rhombohedral IrNiSi4 (R-3m) by rev-vdW-DF2 (remark: doubtful: it includes the strain energy of another functional's geometry) → formation energy -0.39 eV/atom